Computed values

formula & space group & case & theory & remark & result & measured \\
\hline
Hf$_3$BN$_2$ & Immm, #71 & (010) face & the study of adsorption in BEEF-vdW (on RPBE's structures) & - & BEEF-vdW ensemble standard deviation of the CO adsorption energy 0.25 eV & - \\
IrPt$_2$ & P$\bar{3}$m1, #164 & (0001) face & r²SCAN & - & electron work function 5.64 eV & - \\
Ge$_2$ClF$_3$ & P2$_1$2$_1$2$_1$, #19 & - & r2SCAN+rVV10 & - & formation energy per atom -1.88 eV/atom & - \\
La15Ni9O32 & P1 & - & r2SCAN+U & - & atomic volume 13.5 Å^3/atom & - \\
FeOF & Cmmm & - & r2SCAN+U & - & maximum on-site magnetic moment 3.96 μB; μ$_{0M}$ 0.00 T; FM stabilisation energy against the most favourable competing order -201 meV per magnetic atom & FeOF (P42/mnm): ordered moment 4.8 μB (for Fe, 4.2 K) \\
Cd3(BO3)2 & Pnnm & neutral O vacancy & r²SCAN & - & change in total cell magnetization due to one vacancy 0.00 μB & - \\
monoclinic Cu$_2$GeS$_3$ & - & - & a fit to the RPA's screening (on r2SCAN's bands) & - & reciprocal screening length 1.28 Å⁻¹ & - \\
In$_{12}$GeSi$_{12}$Se$_{35}$ & Cm, #8 & - & r2SCAN+rVV10 & - & maximum on-site magnetic moment 0.32 μB; μ$_{0M}$ 0.00 T; FM stabilisation energy against the most favourable competing order -24 meV per magnetic atom & - \\
LiB$_5$C$_{27}$N$_4$ & Pmm2, #25 & - & r²SCAN & - & atomic volume 9.5 Å^3/atom & - \\
Cu16Al16Si4O41 & Cm & - & r2SCAN+U+rVV10 & - & sliding barrier ΔE$_{slide}$ 3.45 meV/Å²; energy barrier for interlayer sliding at the more resistant gap if two exist 3.45 meV/Å² & - \\
NiAg$_6$Au$_{17}$ & P$\bar{6}$2m, #189 & (0001) face & RPBE & - & RPBE E$_{ads}$(H$_2$O, molecular) -0.11 eV & - \\
ScInAl2O6 & R3 & - & DD-RSH-CAM with spin-orbit coupling & - & calculated lowest direct band-to-band transition energy minus band gap in DD-RSH-CAM 0.09 eV & - \\
Cu6PtO8 & P-1 & - & r²SCAN & - & maximum on-site magnetic moment 0.60 μB; μ$_{0M}$ 0.00 T; FM stabilisation energy against the most favourable competing order -87 meV per magnetic atom & - \\
FeSc$_4$V$_3$O$_{16}$ & P$\bar{4}$m2, #115 & - & r2SCAN+U & - & magnetic moment 0.00 μ_B/atom & - \\
Sn2O(SO4) & P-421c & - & r²SCAN & - & calculated band gap 3.95 eV & - \\
Ba$_{23}$PbSb$_8$(BO$_3$)$_8$ & P3m1, #156 & - & r²SCAN & - & rigidity modulus 25 GPa; tensile modulus 65 GPa & - \\
Zn$_{22}$Be$_3$S$_{24}$ & P1, #1 & - & r²SCAN & - & B$_0$ 69 GPa & - \\
Ni$_{17}$Ga$_6$O$_{26}$ & P1, #1 & (110) face & r2SCAN+U & may be polar & surface energy 1.50 J/m² & - \\
LiY$_2$AsO$_6$ & P2$_1$/c, #14 & - & r²SCAN & - & crystallographic density D$_x$ 5.51 g cm⁻³; energy relative to the most stable decomposition products 28 meV per atom; crystal binding energy relative to isolated atoms 5.84 eV/atom & - \\
Cs$_3$Ce(PO$_4$)$_2$ & P$\bar{3}$m1, #164 & - & r2SCAN+U & - & crystallographic density D$_x$ 4.63 g cm⁻³; energy relative to the most stable decomposition products -23 meV per atom & - \\
LiHf$_3$NiPt$_2$AlSn$_2$ & Imm2, #44 & neutral Ni vacancy, under nickel-rich conditions & GGA-PBEsol & - & ΔE$_f$ 3.04 eV & - \\
moganite (SiO2) & C2/c & (301) surface & r²SCAN & - & surface energy 1.93 J/m² & SiO2 (phase not stated): mean surface energy 0.307 J/m² (silica) \\
BaCaSmAgO$_5$ & Pmc2$_1$, #26 & - & r²SCAN & - & crystallographic density D$_x$ 6.54 g cm⁻³; energy relative to the most stable decomposition products 14 meV per atom & - \\
KNa2Cu3P2 & R-3m & - & r²SCAN & - & calculated E$_g$^dir 0.73 eV & - \\